amorphous InGaZnO4, Zn atom (neighbours O at 1.93, 2.06, 2.07, 2.17 and 2.22 Å; nearest metal Zn at 2.66 Å), defect-free, quenched sample 8 / HSE06 ΔSCF on r2SCAN geometries (remark: not checked against measurements; a learned potential made the glass) / core-electron binding energy shift ΔCEBE of Zn 2p from the Zn mean in the defect-free film 0.02 eV
reaction Ru(C6H6)* + O* → Ru* + cyclo[CH(O)CHCHCHCHCH]* on Ru(10-15) / rev-vdW-DF2 (remark: the saddle is only one stage's, and another may be higher; DFT didn't follow the whole path) / length of the breaking Ru-C bond in the transition state 2.20 Å / forming C-O bond distance at the TS 1.74 Å / modulus of the imaginary harmonic frequency of the transition structure on a rigid slab 410 1/cm / net atomic Bader charges summed over the adsorbate in the transition state -0.96 e / ZPE correction to the forward barrier -0.04 eV
monoclinic HfO2(001) after fluorination, with 7.6 F atoms/nm² in bridge sites, Mo atom (bonded to 2 O and 2 Cl, and to O of the surface) of intact adsorbed MoO2Cl2, coverage 0.95 per nm² / r2SCAN+rVV10 (remark: one of several forms of this termination; the surface is metastable, as it has a lower form; partly dissociated, with a bond stretched by over 18%) / length of the shortest molybdenum–oxygen bond 1.66 Å / Mo-O bond length (max) 1.76 Å / length of the shortest molybdenum–chlorine bond 2.25 Å / Mo-Cl bond length (max) 2.65 Å / interatomic distance of the Mo-O bond (adsorbate to substrate) 1.94 Å / perpendicular height above the outermost heavy atom of the adsorbate-free substrate 1.5 Å
amorphous SiO2 with 4.1 Si-CH3 per nm², Al atom (in C2H6Al; bonded to 2 C, and to O of the surface) of reacted AlMe3 (split into C2H6Al (on O) and CH3 (on Si)), coverage 0.69 per nm² / HSE06 ΔSCF on r2SCAN+rVV10 geometries (remark: not checked against measurements; one small patch, and a learned potential made the glass; other products may be lower) / Al 2p3/2 CLS (ref. Al bonded to 3 C in TMAl gas) -0.08 eV
otherwise H-terminated Si(001)-2×1, band of the symmetric Ge-Si stretch of Si bonded to two Cl and two Ge (mixed with the symmetric Si-Cl stretch of Cl bonded to Si; motion of the slab's own bonds; one mode per cell) at the reacting site after the step SiCl2(g) → SiCl2* (at the two atoms of one dimer (bare Ge and bare Ge)), 2.4 nm² cell / r2SCAN+rVV10 (remark: the product may have lower forms) / mean bond length ⟨r⟩ of the stretching bonds 2.337 Å / k_∥ (Cartesian, interatomic, along the bond) 9.2 eV/Å²
β-Si3N4 (P63/m), Sb on N's site, on the N site with 3 Si neighbours at a mean 1.74 Å, net spin 1 μB at charge -1 and 0 μB at charge -2, in a metastable form at charge -2 / HSE06 (remark: it has rearranged away from the named sites; one charge is never the lowest (negative U); such values missed their lab check) / 0 K emission peak width (FWHM) for capture of a VBM hole by the -2 charge state 0.76 eV
c-CH2CH2CH2CH2CH2CH2/Mo(111) / rev-vdW-DF2 (remark: this method missed its lab check on binding energies) / harmonic free energy of adsorption at 10 Pa and 200 °C 0.48 eV / harmonic free energy of adsorption at 10 Pa and 300 °C 0.71 eV / harmonic free energy of adsorption at 10 Pa and 400 °C 0.93 eV
CHCHCCCH(ads) → CHCCCH(ads) + CH(ads) on IrSi(011) with Si termination, axes b < a < c / rev-vdW-DF2 / length of the breaking C-C bond at the TS 2.26 Å / modulus of the imaginary harmonic frequency of the transition structure on a rigid slab 370 1/cm / net atomic Bader charges summed over the adsorbate in the transition state -1.80 e / ZPE correction to the forward barrier -0.09 eV
the gas-phase protolysis Mo(CH2CHCH2)Cp(CO)2 + HI → MoCpI(CO)2 + CH3CHCH2 / ωB97M-V//ωB97X-D3(BJ) (remark: this method missed its lab check on transition metals' reaction enthalpies) / enthalpy change of the reaction at 298 K -5.2 kJ/mol / reaction Gibbs free energy (T = 100 °C, p = 1 bar) -25.1 kJ/mol / reaction Gibbs free energy (T = 200 °C, p = 1 bar) -29.9 kJ/mol / reaction Gibbs free energy (T = 300 °C, p = 1 bar) -34.4 kJ/mol / reaction Gibbs free energy (T = 400 °C, p = 1 bar) -38.7 kJ/mol
electron ionization of gaseous Ni(CO)3(N2) with neutral loss of Ni(CO)2(N2) to leave CO⁺ and 2 free electrons / ωB97M-V//ωB97X-D3(BJ) (remark: not checked against measurements) / thermochemical threshold E_th(0 K) 15.17 eV